According to optB88-vdW//rev-vdW-DF2, cyclo[C(CC)CCHCHCHCH]* + * → cyclo[C(CC)CCCHCHCH]* + H* over Ru(10-15) (remark: not checked against measurements) has a reaction energy (each species adsorbed separately) of 0.08 eV. According to r²SCAN+rVV10//rev-vdW-DF2, the reaction CH3NC* + O* → CH2NC* + OH* on Mo(111) (remark: not checked against measurements) has a reaction energy (each species adsorbed separately) of 0.49 eV.